DFT results

AlNi2La2 (space group C2/c, #15), (100) surface plane, terminated by La over Ni
functional: DFT-r2SCAN
outward relaxation of surface La atoms relative to the slab center: 0.18 angstrom